At the HSE03 level, ReTi$_{2}$V$_{9}$ in Cmmm, #65 shows a mean density of states in a window of roughly ±0.4 eV centred on E$_{F}$ of 1.126 states/eV per atom.
At the r2SCAN+SOC level, Ba9Te2Se in C2/m shows a mean density of states in a window of roughly ±0.4 eV centred on E$_{F}$ of 1.226 states/eV per atom.